Y5S7 (C2/m)
functional: HSE12
DOS near EF (about ±0.4 eV): 0.110 states/eV per atom

LaZn3Si (I4mm)
functional: r²SCAN
DOS near EF (about ±0.4 eV): 0.275 states/eV per atom

Pt3SrSi2 (P6/mmm), In_Si, 1 in 12
functional: GGA-PBEsol
DOS near EF (about ±0.4 eV): 0.474 states/eV per atom

YB4 (P4/mbm)
functional: GGA-PBEsol
DOS near EF (about ±0.4 eV): 0.112 states/eV per atom

AlZn (P4/nmm)
functional: r2SCAN+rVV10
remark: doubtful
DOS near EF (about ±0.4 eV): 0.318 states/eV per atom

Pd6Pt2V (Fmmm)
functional: r²SCAN
DOS near EF (about ±0.4 eV): 1.008 states/eV per atom

SnZnAgZr (Pmmm)
functional: vdW-DF2
DOS near EF (about ±0.4 eV): 0.381 states/eV per atom

Ru5Ta (C2/c)
functional: GGA-PBEsol
DOS near EF (about ±0.4 eV): 0.981 states/eV per atom